Calculated properties

BaZnO2(10-10) [P3_121] grown on Ca3SiO(110) [Pnma] by r2SCAN+rVV10 with HSE06 band edges → valence band offset ΔEv (positive if lower in Ca3SiO) -3.67 eV, conduction band offset ΔEc (positive if lower in Ca3SiO) -0.24 eV
KO(110) [Cmce] grown on BaTiO3(11-20) [R3m] by r2SCAN+rVV10 with HSE06 band edges → valence band offset ΔEv (positive if lower in BaTiO3) 1.38 eV, conduction band offset ΔEc (positive if lower in BaTiO3) 1.96 eV
K2PtS2(001) [Immm] grown on BaHCl(001) [P4/nmm] by r2SCAN+rVV10 with HSE06 band edges → valence band offset ΔEv (positive if lower in BaHCl) 3.67 eV, conduction band offset ΔEc (positive if lower in BaHCl) 1.64 eV
CdCN2(11-20) [R-3m] grown on CaSnO3(001) [Pnma] by r2SCAN+rVV10 with HSE06 band edges → valence band offset ΔEv (positive if lower in CaSnO3) 1.29 eV, conduction band offset ΔEc (positive if lower in CaSnO3) 0.68 eV
Fd-3m Ge(110) on P-4m2 AlInP2(100) [zincblende (110)], fit 3 by r2SCAN+rVV10 with dielectric-dependent hybrid r2SCAN band edges (remark: this method missed its lab check) → valence band offset ΔEv (positive if lower in AlInP2) 1.34 eV, conduction band offset ΔEc (positive if lower in AlInP2) -0.42 eV
BeP2(11-1) [C2/c] grown on SrTe(100) [Fm-3m] by r2SCAN+rVV10 with HSE06 band edges → valence band offset ΔEv (positive if lower in SrTe) 0.39 eV, conduction band offset ΔEc (positive if lower in SrTe) -0.26 eV
PbTiO3(100) [P4mm] grown on CuI(110) [F-43m] by r2SCAN+rVV10 with HSE06 band edges → valence band offset ΔEv (positive if lower in CuI) -1.38 eV, conduction band offset ΔEc (positive if lower in CuI) -1.08 eV
K2S(111) [Fm-3m] grown on BeO(10-10) [P6_3mc] by r2SCAN+rVV10 with HSE06 band edges → valence band offset ΔEv (positive if lower in BeO) 2.86 eV, conduction band offset ΔEc (positive if lower in BeO) -3.38 eV